kyanite (Al₂SiO₅), Li_Si (site 2 of 2), 1 of 8 replaced by MS-PBEl (remark: doubtful: it includes the strain energy of another functional's geometry) -> substitution energy 8.81 eV